We ran DFT-r2SCAN on MgAl3Ge3 (R-3) and found that its DOS at the Fermi level is 0.26 per eV per atom. We ran r2SCAN+rVV10 on Mo1 S8 V3 (No. 8) (remark: metallic, and in good metals electrons carry most of the heat) and found that its ratio of bulk to shear moduli (K/G) is 1.57, its vl is 4.94 km s⁻¹, its transverse sound velocity is 2.90 km s⁻¹, its vm is 3.21 km s⁻¹, its Debye temperature is 368 K and its theoretical minimum κL is 0.88 W/mK. When NbVGa2 (P4/mmm) is calculated with DFT-r2SCAN, the Re(ε) at 633 nm is -7.2 and the optical dielectric constant (imaginary part, 633 nm) is 20. When Cu1 La2 O6 Zn1 (No. 148) is calculated with DFT-r2SCAN, the enthalpy of formation is -2.36 eV per atom. We ran r2SCAN+U on Tutton salt Cs2Co(SO4)2·6H2O and found that its VB1–VB2 splitting in the spin channel of the VBM is 0.00 eV and its energy separation between the spin-up and spin-down valence-band maxima is 0.35 eV. We ran r2SCAN+rVV10 on C9H4Cl6O4 (P21) and found that its ratio of bulk to shear moduli (K/G) is 1.67, its vl is 3.32 km s⁻¹, its transverse sound velocity is 1.91 km s⁻¹, its vm is 2.13 km s⁻¹, its Debye temperature is 260 K and its theoretical minimum κL is 0.67 W/mK. We ran r2SCAN+U on La2MgWO6 (P-1) and found that its VB1–VB2 splitting in the spin channel of the VBM is 0.02 eV. When O12 Pu1 Rb2 Ta3 (No. 166) is calculated with r2SCAN+U, the volume is 16.3 Å3/atom.